First-principles data

1. amorphous SiO2 with 4.1 OH per 100 Å² of surface, reaction O-H* + MoCl5 → O-MoCl4* + HCl at a full inhibitor layer of butylphosphonic acid (bound by BuPO3H2 + OH* → PC4H10O3* + H2O; 3.4 per nm²), 1.45 nm² cell: optB88-vdW//r2SCAN+rVV10 (remark: not checked against measurements; a higher saddle may lie on the way; from a constrained structure, not a true saddle; one patch of a glass that a learned potential made; the slab has a lower form) E_TS relative to the separated reactants 2.16 eV, E_a from the adsorbed state 3.13 eV, transition-state energy difference between the inhibited and uninhibited surfaces (inhibited − uninhibited, each at its best site) 2.78 eV
2. the gas-phase dissociative ionization e⁻ + Ga(NMe2)3 → Ga(NMe2)2⁺ + NMe2 + 2 e⁻: B2GP-PLYP-D3(BJ)//ωB97X-D3(BJ) (remark: not checked against measurements) thermochemical reaction threshold ΔE(0 K) 9.35 eV
3. Cu2O(100) with 5.6 bridging OH per nm² (a model of copper's native oxide), carrying the product of Ru(EtCp)2 → C14H17Ru* + H* (by C-H scission, and then H2O leaves to the gas, taking the surface's OH with it), reaction Ru(EtCp)(C7H8)* + H2 → RuH(C7H8)* + EtCpH, 1.43 nm² cell, gas at 10 Pa: transition-state theory on r2SCAN+rVV10 (remark: not checked against measurements; the precursor's own reaction is doubtful; the reference surface relaxed to a lower form; the surface rearranged as it relaxed) log10 of the net turnover frequency in s⁻¹ at 150 °C, neglecting competing reactions -21.2, log10 of the net turnover frequency in s⁻¹ at 250 °C, neglecting competing reactions -15.6, log10 of the net turnover frequency in s⁻¹ at 350 °C, neglecting competing reactions -11.9, log10 of the net turnover frequency in s⁻¹ at 450 °C, neglecting competing reactions -9.5
4. dissociative electron ionization of gaseous Sc(SiH3)3 to SiH3, rearranged Sc(SiH3)2⁺ and 2e⁻: ωB97M-V//ωB97X-D3(BJ) (remark: not checked against measurements; unsure, as CCSD(T) disagrees) thermochemical reaction threshold ΔE(0 K) 8.27 eV
5. bond cleavage in (CH3)3CNH* yielding (CH3)3CN* + H* on ε-TaN(10-11) terminated by N atoms: harmonic transition-state theory on RPBE//rev-vdW-DF2 log₁₀ of the forward rate constant k_f (s⁻¹) at 200 °C 5.1, log₁₀ of the forward rate constant k_f (s⁻¹) at 300 °C 6.5, log₁₀ of the forward rate constant k_f (s⁻¹) at 400 °C 7.5, log₁₀(k_−1/s⁻¹), reverse step, per site with θ = 1 for each reacting adsorbate, T = 300 °C -0.6
6. anatase TiO2 with 1 Zn for Ti and 2 Sb for Ti in 8 formula units, lowest arrangement found, stress-free, space group P2, the ideal anatase cell's axes a ≤ b: PBEsol (remark: not checked against measurements) a-axis length 3.819 Å, cell length b 3.819 Å, c-axis length 9.853 Å, formula-unit volume 35.93 Å³
7. Se-substitutional Br in freestanding ML GaSe: dielectric-dependent range-separated hybrid r2SCAN (remark: such values missed their lab check) charge-state transition level (+/0) referenced to the VBM 2.34 eV, donor ionization energy (+/0) 1.40 eV, position of the +1/0 defect transition level relative to E_vac -4.46 eV, acceptor ionization energy (0/-) 2.69 eV, charge-state transition level (0/-) under the CBM 1.05 eV, position of the 0/-1 defect transition level relative to E_vac -4.11 eV
8. Si(100)-(2×1) with every dimer capped by one NH2 and one H, the NH2 groups aligned on one side of the row, Cl atom (bonded to Al; one of 3 alike) of intact adsorbed AlCl3, coverage 0.85 per nm²: PBEsol ΔSCF on r2SCAN+rVV10 geometries (remark: not checked against measurements) ΔBE(Cl 2p3/2) vs. Cl bonded to Al in AlCl3(g) -3.07 eV
9. β-Si3N4, O incorporated on the N sublattice next to a vacancy on the N sublattice, charge +1, spin 1/2, on the N site with 3 Si at a mean 1.73 Å and the N site with 3 Si at a mean 1.74 Å, about Cs symmetry, nucleus: N with 3 Si at 1.71 to 1.75 Å, 3.6 Å from the atom with the most spin, mean of 2 alike: PBEsol on HSE06 geometries (remark: this charge is never the stable one) isotropic part of the nitrogen-14 hyperfine tensor 7.37 MHz, axial part b of the ¹⁴N hyperfine interaction (A∥ = a_iso + 2b) 1.20 MHz, ¹⁴N nuclear quadrupole coupling constant -2.15 MHz, spin density integrated over the atom's Voronoi cell 0.023 electrons
10. first intermediate in the aqueous cleavage of the Si-Si bond of Si(GeH3)(SiH3)(OH)-SiH3 (a cluster model of SiGe) by F⁻, 3 further explicit waters, etchant at 1 mol/L, associative path; at this point: adduct: ωB97M-V/SMD//B3LYP-D4 Si–Si(leaving group) Wiberg bond index 0.93, IAO-derived charge of the silicon center 0.83 e, IAO charge on the leaving Si 0.30 e, Wiberg bond order of the new Si–F bond 0.38
11. an O vacancy holding one H in amorphous In-Ga-Zn oxide (In:Ga:Zn = 2:1:1), charge -1, with H bonded to Zn at 1.67 Å, In at 1.92 Å, and 2.67 Å from the nearest O: r2SCAN (remark: a learned potential made the glass; this method's wavenumbers just missed their lab check) frequency of the highest harmonic H mode 1568 cm^-1, Bader net charge on hydrogen -0.46 e
12. O vacancy with added 2 H near the interface of SiO2 on the polar faces of 4H-SiC, 0.9 Å into the amorphous SiO2 from interface 1, the Si face, (0001), of 4H-SiC against SiO2: HSE06 (remark: one site in one model; a metastable level; the passivant doesn't stay bonded at the defect; this method missed its lab check) E(+4/+3) − E_V in terms of the 4H-SiC valence band edge 0.43 eV, E(+2/+1) − E_V in terms of the 4H-SiC valence band edge 2.38 eV
13. NHNH adsorbate on the Hf/N-terminated HfN(100) facet: RPBE//rev-vdW-DF2 (remark: the same calculation in rev-vdW-DF2 missed its lab check; the program warned about an electronic state) adsorption energy E_ads (negative = bound) -2.42 eV, formation energy with NH3(g) and H2(g) as reference states 0.84 eV
14. SiH3Cl on the bare iridium (111) surface, coverage 0.98 per nm², reacted: split into SiCl (on Ir) and 3 × H (on Ir), 3 Si-H bonds opened: vdW-DF2 (remark: the same calculation in r2SCAN+rVV10 missed its lab check) reactive adsorption energy E_ads vs. gas-phase adsorbate (more negative = stronger binding) -1.88 eV
15. self-trapped holes (a peroxide at charge +2) in amorphous In-Ga-Zn oxide (In:Ga:Zn = 10:1:1), mean over sites at the top of the valence band: HSE06 (remark: a learned potential made the glass; not checked against measurements, and a related check on crystals missed) charge-state transition level (2+/0) under the CBM 1.14 eV, charge-state transition level (2+/0) referenced to the VBM 0.92 eV
16. amorphous In-Ga-Zn oxide (In:Ga:Zn = 1:2:1), Ga atom (with a share of the trapped electrons; neighbours O at 1.88, 1.91, 1.98 and 2.15 Å; nearest metal In at 2.79 Å; 3.64 Å from the defect) at interstitial H (charge -1; as a hydroxyl; nearest metals Zn at 2.5 Å, Zn at 2.5 Å, Zn at 2.5 Å, Ga at 3.2 Å and Ga at 3.2 Å): HSE06 on r2SCAN geometries (remark: such values missed their lab check; a learned potential made the glass; metals trap two of the electrons, and in HSE06 such forms are almost never as stable as charge +1; includes a lasting rearrangement of the glass; the sign means little, as η is near 1) ⁷¹Ga quadrupolar coupling constant C_Q 10.4 MHz, electric-field-gradient (EFG) asymmetry η 0.95